{"formula": "amorphous SiO2 with 4.1 OH/nm²", "case": "reaction O-H* + Mn(EtCp)2 → O-Mn(EtCp)* + EtCpH (Mn(EtCp)2 = bis(ethylcyclopentadienyl)manganese), 1.45 nm² supercell", "xc": "HSE06-D3(BJ)//r²SCAN+rVV10", "remark": "not checked against measurements; one patch of a glass that a learned potential made; the gas's spin state is unsure; the slab has a lower form", "reaction energy before product desorption, relative to the separated reactants [eV]": -1.80, "reaction energy between isolated reactants and isolated products [eV]": -0.49, "E(separated products) − E(separated reactants), with the surface annealed [eV]": -0.88}
{"formula": "Ru(0001) (clean surface)", "case": "reaction Ru(tmm)(CO)3 → Ru(tmm)(CO)3* (between the inhibitors; Ru(tmm)(CO)3 = tricarbonyl(trimethylenemethane)ruthenium) at a full inhibitor layer of butyl(dimethylamino)dimethylsilane (bound by SiMe2(nBu)(NMe2) → SiC8H20N* + ½ H2; 1.9 per nm²), 1.57 nm² supercell", "xc": "rev-vdW-DF2//r²SCAN+rVV10", "remark": "not checked against measurements; the inhibitors move aside, over an unknown barrier", "reaction energy before product desorption, relative to the separated reactants [eV]": -1.57}
{"formula": "amorphous WO3 with 4.1 × 10¹⁴ OH/cm² (model of W native oxide)", "case": "reaction O-[C6H11]* + MoCl5 → O-MoCl4* + [C6H11]Cl at a full inhibitor layer of 3-hexyne (bound by hexyne + H* → C6H11*; 2.7 per nm²), less one molecule per cell,, 1.46 nm² supercell", "xc": "rev-vdW-DF2//r²SCAN+rVV10", "remark": "not checked against measurements; may be too low, as electrons probably enter the slab's coarsely sampled conduction band; one patch of a glass that a learned potential made; other bonds change too", "reaction energy before product desorption, relative to the separated reactants [eV]": -0.44, "reaction energy between isolated reactants and isolated products [eV]": -0.16}
{"formula": "TiN(111) surface with 1 ML of F at the lattice positions of the next N layer", "case": "reaction F* + MoCl5 → Cl* + MoFCl4, 0.93 nm² supercell", "xc": "rev-vdW-DF2//r²SCAN+rVV10", "remark": "not checked against measurements", "reaction energy before product desorption, relative to the separated reactants [eV]": -0.55, "reaction energy between isolated reactants and isolated products [eV]": -0.05, "by-product desorption energy [eV]": 0.50}
{"formula": "bare cubic TaN(100), distorted", "case": "reaction [C2H6N]* + HfCl4 → Cl* + [C2H6N]HfCl3 at a full inhibitor layer of bis(dimethylamino)dimethylsilane (bound by SiMe2(NMe2)2 → SiC4H12N* + C2H6N*; 1.3 per nm²), 1.54 nm² cell", "xc": "optB88-vdW//r²SCAN+rVV10", "remark": "not checked against measurements; in the adsorbed product the ligand only bridges to the surface; its electronic state is in doubt; the ideal slab's distortion is peculiar to this cell", "reaction energy before product desorption, relative to the separated reactants [eV]": -0.16}
{"formula": "amorphous MoO3 with 4.1 OH per nm² (a model of molybdenum's native oxide)", "case": "reaction Hf(MeCp)2Me2 → C14H19Hf* + H* (by C-H scission; Hf(MeCp)2Me2 = dimethylbis(methylcyclopentadienyl)hafnium), 1.46 nm² cell", "xc": "rev-vdW-DF2//r²SCAN+rVV10", "remark": "not checked against measurements; one patch of a glass that a learned potential made", "reaction energy before product desorption, relative to the separated reactants [eV]": -0.66}
{"formula": "Cu(111) (clean surface)", "case": "reaction C8H18O3P* + H2O → OctPO3H2 + OH* at a full inhibitor layer of octylphosphonic acid (bound by OctPO3H2 → PC8H18O3* + ½ H2; 5.4 per nm²), 1.48 nm² supercell", "xc": "optB88-vdW//r²SCAN+rVV10", "remark": "r2SCAN+rVV10 missed its lab check on layers' densities and losses; other bonds change too", "reaction energy before product desorption, relative to the separated reactants [eV]": 0.52, "reaction energy between isolated reactants and isolated products [eV]": 1.91, "by-product desorption energy [eV]": 1.39}
{"formula": "amorphous HfO2 with 6.7 OH/nm²", "case": "reaction HfCl4 → HfCl3* + Cl* at a full inhibitor layer of dichlorodimethylsilane (bound by SiMe2Cl2 + H* → SiC2H6Cl* + HCl; 3.3 per nm²), 1.19 nm² supercell", "xc": "ωB97M-V//r²SCAN+rVV10", "remark": "not checked against measurements; one patch of a glass that a learned potential made", "reaction energy before product desorption, relative to the separated reactants [eV]": 0.26}
{"formula": "Co(0001), with a full layer of H in fcc hollows", "case": "reaction MoO2Cl2 → MoO2Cl* + Cl*, 0.84 nm² cell", "xc": "optB88-vdW//r²SCAN+rVV10", "remark": "not checked against measurements", "reaction energy before product desorption, relative to the separated reactants [eV]": 0.85}
{"formula": "hydroxyl-covered hexagonal La2O3(0001) (OH coverage 10.0 nm⁻²)", "case": "reaction [C6H6N]* + MoCl5 → Cl* + [C6H6N]MoCl4 at a full inhibitor layer of aniline (bound by aniline + OH* → C6H6N* + H2O; 3.3 per nm²), less one molecule per cell,, 1.20 nm² supercell", "xc": "r²SCAN+rVV10", "remark": "not checked against measurements; in the adsorbed product the ligand only bridges to the surface; the slab has a lower form; the surface has many forms, and lower ones may exist", "reaction energy before product desorption, relative to the separated reactants [eV]": -1.91}
{"formula": "non-crystalline Si3N4 with 4.3 surface NH2 and 4.3 surface NH per square nanometer", "case": "reaction [C2H5S2]* + Ru(tmm)(CO)3 → [C2H5S2]Ru(tmm)(CO)2* + CO (Ru(tmm)(CO)3 = tricarbonyl(trimethylenemethane)ruthenium) at a full inhibitor layer of 1,2-ethanedithiol (bound by ethanedithiol + NH2* → C2H5S2* + NH3; 3.4 per nm²), less one molecule per cell,, 1.16 nm² supercell", "xc": "ωB97M-V//r²SCAN+rVV10", "remark": "not checked against measurements; its edge-sharing tetrahedra may be unusually reactive; one patch of a glass that a learned potential made; the reference layer relaxed to a lower form; the slab has a lower form", "reaction energy before product desorption, relative to the separated reactants [eV]": 0.07, "reaction energy between isolated reactants and isolated products [eV]": 0.22}
{"formula": "pristine (110) surface of NiAl", "case": "reaction BuSH → SH* + C4H9* (BuSH = butanethiol), 0.92 nm² supercell", "xc": "optB88-vdW//r²SCAN+rVV10", "remark": "not checked against measurements", "E(adsorbed products) − E(separated reactants), with the surface annealed [eV]": -0.92}